When an S atom (bonded to H and C, and to Ru of the surface; donating an H bond to O) of intact adsorbed MeSH on Ru(0001), with a quarter layer of O in hcp hollows (2×2) (coverage 0.99 per nm²) is calculated with r2SCAN ΔSCF on r2SCAN+rVV10 geometries (remark: not checked against measurements), the core-level S 2p3/2 binding-energy shift (relative to S bonded to H and C in gaseous MeSH, after adding the adsorbate-free surface's work function) is -0.81 eV, the initial-state part of the S 2p3/2 shift (relative to S bonded to H and C in gaseous MeSH, after adding the adsorbate-free surface's work function) is 2.26 eV and the final-state (screening) part of the S 2p3/2 shift (relative to S bonded to H and C in gaseous MeSH, after adding the adsorbate-free surface's work function) is -3.07 eV.
We ran r2SCAN with semicore states on an O atom (bonded to 4 In at 2.20 to 2.36 Å) in In-Ga-Zn oxide (amorphous, 2:1:2 metal atomic ratio) (quenched structure 3, no defects) (remark: such values missed their lab check; a learned potential made the glass) and found that its ¹⁷O quadrupole coupling constant (C_Q) is -2.44 MHz.